Computed values

formula, symmetry, system, functional, remark, result
intermetallic Sc4CdCu2Zn, "R-3m, rhombohedral", -, DFT-PBEsol, -, volume 18.1 Å³ per atom
Ni4GeSi, "P4/mmm, tetragonal", -, MS-B86bl, -, density of states within about 0.2 eV of the Fermi level 0.357 states/eV per atom
Hg3S2Se, "P63mc, hexagonal", +2% (0001) biaxial strain, PET-OMat-S+D3(BJ) (machine-learned potential), -, volume 27.7 Å³ per atom
C2H4N2S2, P21/c, at 1 GPa, evGW@r2SCAN, -, calculated band gap 4.56 eV
Sn2Ge3O8, "C2/m, monoclinic", in the Zn2Ge3O8 lattice, mBJ, -, calculated smallest direct gap 2.373 eV
BaCu2S4, I41/a, -, DFT-PBEsol, doubtful: it relaxed to a cell whose proportions differ from the given one's by over 8%, formation energy -0.63 eV per atom
CsO3Cl, "R3m, rhombohedral", -, DFT-PBEsol, -, hole mass (harmonic mean over directions) 2.988 m_e
hafnium tantalum vanadium carbide (HfTa2VC3), "R3m, rhombohedral", -, DFT-PBEsol, -, volume 11.9 Å³ per atom
cesium scandium iodide (Cs2ScI5), "P4/mmm, tetragonal", uniaxially strained by +1.5% along [001], MS-PBEl, doubtful, hole mass (harmonic mean over directions) 1.241 m_e
Sr2Ca2SiGe, "P-4m2, tetragonal", -, TM, -, volume 33.1 Å³ per atom
CuNa2SbS4, "I-42m, tetragonal", -, HSE12, -, calculated band gap 2.12 eV
ScCuOTe, "P4/nmm, tetragonal", -, MN12-SX, -, calculated band gap 1.38 eV
Mo2C, Pbcn, +0.5% biaxial strain in the (100) plane, DFT (r2SCAN), -, volume 12.5 Å³ per atom
magnesium nickel oxide (MgNi2O3), "C2/c, monoclinic", -, PBEsol+DMFT, not the ground state, largest lasting moment of a d shell in the paramagnet 1.886 μB; largest instantaneous moment of a d shell 1.914 μB
Ge5SSe2Te2, R-3m, at 4 GPa, hybrid DFT (HSE06), "doubtful: the k-points may have missed a band edge, or a crossing of bands", calculated band gap 0.23 eV
PbSi7C2, Imm2, -, optB88-vdW, -, formation energy 0.34 eV per atom